Calculated properties

Calculations on Ba3Sc4O9 (R-3) with DD-r2SCANH yield a calculated min. direct gap of 6.255 eV.
With PET-OMat-S (machine-learned potential), we obtain for Sc5Co4Cu (P4/mmm) a lowest q = 0 optical phonon frequency ν_opt (minus sign if imaginary) of 60.30 cm^-1.
Calculations on Be2AsN3 (Cmc21) with r²SCAN yield a crystallographic density Dx of 4.328 g/cm^3, a mean NN distance of 1.754 angstrom, a lattice parameter a of 8.713 angstrom, a b-axis length of 5.016 angstrom, a cell length c of 4.740 angstrom and an average distance from the As site to its 4 nearest neighbors of 1.804 angstrom.
With DFT-LDA, we obtain for ordered BaMg1.5Zn0.5 (R-3m) a calculated E_gap of 0.00 eV.
With PET-OMat-S (machine-learned potential), we obtain for ordered Ti0.2Zr0.8 (R-3m) a volume of 21.8 Å^3/atom.
Calculations on zinc oxide (P3m1) ((0001) in-plane biaxial strain of -1.2%) with PET-OMat-S (machine-learned potential) yield a lowest q = 0 optical phonon frequency ν_opt (minus sign if imaginary) of 57.67 cm^-1.
With GGA-PBEsol, we obtain for Ge5C (P3m1) (remark: doubtful) an electrical resistivity at 300 K of 66.2 uOhm cm.
Calculations on InGaAl2Sb4 (Pmm2) with PET-MAD-S 1.6 (machine-learned potential) yield a volume of 30.6 Å^3/atom.